rev-vdW-DF2 gives AsP$_{2}$Th$_{2}$ [P4/nmm, no. 129] a magnetic moment of 0.00 μ_B/atom.
r²SCAN+U predicts that Cs$_{2}$F$_{10}$K$_{2}$V$_{3}$ [C2/m, no. 12] has a magnetic moment of 0.00 μ_B/atom.
DFT-PBE predicts that Rb2Gd2Ti3O10 [I4/mmm] has a magnetic moment of 0.00 μ_B/atom.
DFT-PBE gives CCr$_{2}$Mn [Pnma, no. 62] a magnetic moment of 0.00 μ_B/atom.
DFT-PBE predicts that Mn$_{3}$Pd [Pm$\bar{3}$m, no. 221] has a magnetic moment of 0.71 μ_B/atom.
DFT-r2SCAN gives Li3La3W2O12 [P1] a magnetic moment of 0.00 μ_B/atom.
DFT-PBE gives LiO$_{4}$RbW [P6$_{3}$, no. 173] a magnetic moment of 0.00 μ_B/atom.
r²SCAN+rVV10 gives Rb$_{2}$S$_{3}$Si [C2/m, no. 12] a magnetic moment of 0.00 μ_B/atom.
DFT-PBE gives Cs$_{2}$MgPb$_{4}$ [Cmc2$_{1}$, no. 36] a magnetic moment of 0.00 μ_B/atom.
r²SCAN+rVV10 gives Bi$_{2}$S$_{2}$Se [R$\bar{3}$m, no. 166] a magnetic moment of 0.00 μ_B/atom.
DFT-PBE gives CoNiTe$_{2}$ [P$\bar{3}$m1, no. 164] a magnetic moment of 0.00 μ_B/atom.
r²SCAN+U gives CsMo$_{3}$O$_{9}$ [C2/m, no. 12] a magnetic moment of 0.00 μ_B/atom.
PBE0 predicts that caesium difluorophosphate (CsPO$_{2}$F$_{2}$) [Pnma, no. 62] has a magnetic moment of 0.00 μ_B/atom.
DFT-r2SCAN predicts that eta2-AlCu [C2/m, no. 12] has a magnetic moment of 0.00 μ_B/atom.
DFT-r2SCAN predicts that AlCoFe$_{3}$Ti$_{3}$ [R3m, no. 160] has a magnetic moment of 0.00 μ_B/atom.
DFT-r2SCAN predicts that CrO$_{5}$RuSr$_{2}$ [I4mm, no. 107] has a magnetic moment of 0.00 μ_B/atom.
DFT-HSE06 predicts that Hf5Ge3O16 [P31] has a magnetic moment of 0.00 μ_B/atom.
DFT-r2SCAN predicts that Hf$_{2}$HgSe [P$\bar{6}$m2, no. 187] has a magnetic moment of 0.00 μ_B/atom.
r²SCAN+D3 predicts that CaGa2Se4 [Pc] has a magnetic moment of 0.00 μ_B/atom.
DFT-r2SCAN predicts that LiCo3Rh4 [P4/mmm] has a magnetic moment of 1.36 μ_B/atom.
DFT-PBE predicts that PrScSi [I4/mmm, no. 139] (remark: 4f moments left out) has a magnetic moment of 0.24 μ_B/atom.
DFT-PBE predicts that SbTi$_{3}$ [P6$_{3}$/mmc, no. 194] has a magnetic moment of 0.00 μ_B/atom.
DFT-PBE gives KNaO [P4/nmm, no. 129] a magnetic moment of 0.00 μ_B/atom.
DFT-PBEsol predicts that Au$_{3}$Rb$_{5}$S$_{4}$ [C2, no. 5] has a magnetic moment of 0.00 μ_B/atom.